formula; symmetry; case; functional; ionization energy [eV]
ordered Ga0.2Al0.8P0.8As0.2 (010) surface; No. 8; 3.9 Å slab; TASK; 6.21
Sr2Zn3As2O2 (100) surface; No. 139; 6.1 Å slab; PBEsol; 3.87